Simulation summary

- amorphous InGaZnO₄ cooled from the melt at 3 K/ps, Ga atom (bonded to 4 O; 2.97 Å from the defect) at an O vacancy (charge 0; the missing O was bonded to 2 In and 1 Zn; nearest metals In at 1.8 Å, In at 1.9 Å, Zn at 2.0 Å, Ga at 3.0 Å and Zn at 3.4 Å): r²SCAN (remark: such values missed their lab check; a learned potential made the glass) ⁷¹Ga QCC (C_Q) -17.2 MHz, quadrupole asymmetry parameter η 0.88